DFT results

(011) orthorhombic RaSeS surface in Fmmm, no. 69 | r2SCAN+rVV10 | surface energy: 0.53 J/m2
SrAuSi in I-4m2, (110) surface | r²SCAN | surface energy: 0.78 J/m2
(110) tetragonal BaSm2PdO5 surface in P4/mbm, no. 127 | r²SCAN | surface energy: 1.49 J/m2
(10-10) hexagonal La3CuBeS6 surface in P6_3, no. 173 | r²SCAN | surface energy: 0.57 J/m2
(110) cubic KRhIn3 surface in Pm-3m, no. 221 | r²SCAN | surface energy: 0.62 J/m2
(100) cubic Th4Sn3 surface in I-43d, no. 220, alternative slab cut | GGA-PBE | surface energy: 1.08 J/m2
NiSi3As in P-3m1, (0001) surface, no spin | r²SCAN | surface energy: 0.03 J/m2
(100) cubic LiLa3 surface in Pm-3m, no. 221 | GGA-PBE | surface energy: 0.70 J/m2
(110) tetragonal WGe2 surface in I4/mmm, no. 139 | r2SCAN+rVV10 | surface energy: 2.16 J/m2
(10-11) beta-USi2 surface | GGA-PBE | surface energy: 1.25 J/m2
La3Mg in Pm-3m, (110) surface | GGA-PBE | surface energy: 0.87 J/m2
(001) tetragonal BaOs2Si2 surface in I4/mmm, no. 139 | r²SCAN | surface energy: 0.95 J/m2
AgS2 in Pnnm, (101) surface | r²SCAN | surface energy: 0.28 J/m2
(11-20) hexagonal ThBe2 surface in P6/mmm, no. 191 | r²SCAN | surface energy: 1.67 J/m2
(311) cubic LiGaGe surface in F-43m, no. 216 | r2SCAN+rVV10 (remark: may be polar) | surface energy: 1.03 J/m2
(111) cubic CsBaPt4 surface in F-43m, no. 216, alternative slab cut | r2SCAN+rVV10 | surface energy: 0.98 J/m2